First-principles data

compound  space group  system  method  remark  γ_surf [J/m2]
(101)-oriented orthorhombic I2 S1 Tl4 surface  No. 55  -  r2SCAN+rVV10  -  0.24
(210)-oriented cubic Ga4 Ge1 S4 surface  No. 205  -  r2SCAN  -  0.71
(01-11)-oriented trigonal ordered Cd₀.₂Zn₀.₈S surface  No. 156  -  r2SCAN  may be polar  0.56
Rh2As  Fm-3m  (110) surface  r2SCAN  -  1.64
(100)-oriented orthorhombic Pd3 Ti2 surface  No. 63  -  r2SCAN  -  1.97
Sr2Ag2O5  Pna21  (001) surface  r2SCAN+U+rVV10  -  0.90
(110)-oriented orthorhombic O4 Se1 Te1 surface  No. 46  -  r2SCAN  -  0.47
(31-1)-oriented monoclinic Bi2 O10 Te3 surface  No. 15  -  r2SCAN  perhaps lowered by a distortion  0.32
(0001)-oriented hexagonal Ge3 Y5 surface  No. 193  another termination  r2SCAN  -  1.20
(010)-oriented monoclinic Be2 Mg1 Te3 surface  No. 9  -  r2SCAN  -  0.40
(110)-oriented tetragonal ordered AgGa₀.₅Al₀.₅Se₂ surface  No. 82  -  r2SCAN  -  0.60
(103)-oriented tetragonal As1 Ge1 Ni2 Sr1 surface  No. 107  without spin polarization  PBEsol  -  0.88
(310)-oriented orthorhombic Hg1 S1 Te2 Zn2 surface  No. 36  -  r2SCAN+rVV10  -  0.40
CaMn3V4O12  Im-3  (211) surface  r2SCAN  -  1.32
tetragonal copper aluminium ditelluride (CuAlTe₂)  No. 122  (102) slab  r2SCAN  -  0.45
(110)-oriented cubic Ag1 Cs2 F6 Tl1 surface  No. 225  -  r2SCAN+rVV10  -  0.45